First-principles data

wurtzite AlN in P63mc, Cl on N's site, charge -1, spin 1/2, about Cs symmetry, nucleus: Al with 4 N at 1.83 to 1.90 Å, 5.22 Å from the atom with the most spin, mean of 4 alike by r2SCAN on HSE06 geometries -> ²⁷Al quadrupolar coupling constant -3.61 MHz, spin density integrated over the atom's Voronoi cell 0.005 electrons
alpha-Al2O3 in R-3c, C on Al's site, charge +2, spin 1/2, about C1 symmetry, nucleus: Al with 5 O at 1.80 to 1.93 Å, 1.88 Å from the atom with the most spin by r2SCAN on HSE06 geometries -> ²⁷Al quadrupolar coupling constant 5.56 MHz, spin density integrated over the atom's Voronoi cell -0.004 electrons